When a sheet of Bi2SeTe2 (two layers, parallel, Te over Se) is calculated with LDA, the E_vac − E_VBM is 5.26 eV.
When a 2D slab of molybdenum ditelluride (two layers, turned 180°, Te over a hollow) is calculated with optB88-vdW, the E_vac − E_VBM is 5.14 eV.
We ran PBE+SOC on a 2D slab of MoSeTe (two layers, parallel, Te over Se) (remark: doubtful) and found that its E_vac − E_VBM is 5.36 eV.
When a 2D slab of molybdenum diselenide is calculated with GGA-PBE, the E_vac − E_VBM is 5.27 eV.
We ran r²SCAN+rVV10 on a 2D slab of SbGaSe2S (two layers, turned 180°, Se over Sb) (remark: doubtful) and found that its E_vac − E_VBM is 5.35 eV.
We ran r²SCAN on a sheet of WO2 (two layers, turned 180°, O over a hollow) and found that its E_vac − E_VBM is 6.45 eV.
We ran PBE+D3(BJ) on a 2D slab of cadmium iodide (two layers, parallel, I over Cd) and found that its E_vac − E_VBM is 6.25 eV.
We ran HSE03 on a sheet of WSeTe (two layers, turned 180°, Se over a hollow) (remark: doubtful) and found that its E_vac − E_VBM is 4.27 eV.
We ran PBEsol+D3(BJ) on a 2D slab of indium gallium sulfide InGaS2 (remark: doubtful) and found that its E_vac − E_VBM is 6.44 eV.
When a 2D slab of LuTlPI is calculated with rev-vdW-DF2 (remark: doubtful), the E_vac − E_VBM is 5.51 eV.
We ran LDA on a 2D slab of WSSe (two layers, turned 180°, Se over a hollow) (remark: doubtful) and found that its E_vac − E_VBM is 5.92 eV.
We ran HSE on a 2D slab of Zn2PI (remark: doubtful) and found that its E_vac − E_VBM is 4.90 eV.
When a 2D slab of tin disulfide (two layers, parallel, S over Sn) is calculated with LDA, the E_vac − E_VBM is 6.90 eV.
We ran HSE06@PBE on a 2D slab of indium monosulfide and found that its E_vac − E_VBM is 6.92 eV.
We ran PBE+D3(BJ) on a 2D slab of copper(I) iodide and found that its E_vac − E_VBM is 4.71 eV.
We ran r²SCAN on a 2D slab of tungsten ditelluride (two layers, parallel, Te over a hollow) (remark: doubtful) and found that its E_vac − E_VBM is 4.75 eV.
When a 2D slab of tungsten diselenide (two layers, turned 180°, Se over a hollow) is calculated with r²SCAN+rVV10, the E_vac − E_VBM is 5.27 eV.
When a 2D slab of zirconium disulfide (two layers, turned 180°, S over S) is calculated with SCAN, the E_vac − E_VBM is 6.75 eV.
We ran PBE+D3(BJ) on a sheet of GaS (two layers, parallel, S over Ga) and found that its E_vac − E_VBM is 5.99 eV.
We ran PBE+D3(BJ) on a 2D slab of bismuth sulfide (two layers, turned 180°, S over S) and found that its E_vac − E_VBM is 6.27 eV.
When a 2D slab of bismuth selenide (two layers, parallel, Se over Bi) is calculated with PBE+D4, the E_vac − E_VBM is 5.63 eV.
When a 2D slab of indium gallium telluride InGaTe2 is calculated with r²SCAN+D4 (remark: doubtful), the E_vac − E_VBM is 5.55 eV.
We ran r²SCAN+D3(BJ) on a 2D slab of cadmium bromide (two layers, turned 180°, Br over a deeper Br) and found that its E_vac − E_VBM is 7.58 eV.
When a 2D slab of tungsten disulfide (two layers, turned 180°, S over S) is calculated with PBE+D3(BJ), the E_vac − E_VBM is 5.47 eV.